Computed values

compound, symmetry, case, method, remark, adsorption energy of CO calculated with the RPBE functional [eV]
Ir4YNaSi4, "P4/mmm, No. 123", (001) surface plane, RPBE, -, -0.21
SnGa4PdPa, "P4/mmm, No. 123", (112) surface plane, RPBE, -, -0.86
AlPdLi2, "F-43m, No. 216", (110) surface plane, RPBE, -, -0.76
Ru3Sb, "P6_3/mmc, No. 194", "(10-10) surface plane, slab: large", RPBE, -, -1.47
Ga2Zn10Ni8MgGe3, "Cm, No. 8", -, RPBE, relaxed again to a volume 9% larger than its try's, -1.14
Ta2GeB2, "Pmmn, No. 59", "(001) surface plane, slab: large", RPBE, -, -0.01
In5Ru8Hf5, "Cmmm, No. 65", "(100) surface plane, slab: large", RPBE, -, -0.01
Sc5Zr2WN8, C2/m, -, RPBE, -, -1.43
Ni3GeTe2, "P6_3/mmc, No. 194", (0001) surface plane, RPBE, -, -0.01
Sn2Ti6O, "I4/mmm, No. 139", (101) surface plane, RPBE, -, -2.06
GaNiGe, "R-3m, No. 166", (01-12) surface plane, RPBE, -, -0.75
Ga2Ni2Ge, "P-3m1, No. 164", (0001) surface plane, RPBE, -, -0.65
epsilon-Cu3Sn, Cmcm, (010) surface, RPBE, -, -0.39
Bi2In2Se5, P-3m1, (0001) surface, RPBE, -, -0.01
SnPtZr, "F-43m, No. 216", "(100) surface plane, slab: large", RPBE, -, -1.19
Nb4N5, "I-4m2, No. 119", "(001) surface plane, slab: large", RPBE, -, -0.46
KAg2Au3, P6/mmm, (10-10) surface, RPBE, relaxed again to a volume 8% larger than its try's, -0.49
ordered Sn0.75Ge0.25Te, "R3m, No. 160", (11-20) surface plane, RPBE, relaxed again to a volume 9% larger than its try's, -0.01
tetragonal Pt2Si, -, -, RPBE, −0.52 eV on another face, -1.11
Zn4Ru3Ni9Ba7KGeAs15, "Pmm2, No. 25", "(001) surface plane, slab: large", RPBE, -, -0.14